Simulation summary

DFT-r2SCAN predicts that an O atom (bonded to 2 In and 2 Zn; 3.42 Å from the defect) at an O vacancy (charge 0; the missing O was bonded to 2 In and 1 Ga; nearest metals Ga at 1.7 Å, In at 1.9 Å, In at 2.7 Å, In at 3.5 Å and In at 3.6 Å) in amorphous-phase InGaZnO4 (remark: such values missed their lab check; a learned potential made the glass) has a ¹⁷O quadrupolar coupling constant C_Q of -3.31 MHz and an electric-field-gradient (EFG) asymmetry η of 0.29.